{"formula": "TS1 for aqueous Br₂ oxidation of the Zn-S bond in the ZnS cluster Zn(OH)(H₂O)₂-SH", "case": "3 further explicit waters, etchant at 1 mol/L, multistep oxidation; at this point: S-Br forms", "xc": "ωB97M-V/SMD//B3LYP-D4", "Wiberg bond order (WBO) of the zinc–sulfur bond to the leaving group": 0.36, "central Zn atomic charge (IAO) [e]": 1.47, "IAO-derived partial atomic charge on the S being displaced [e]": -0.83}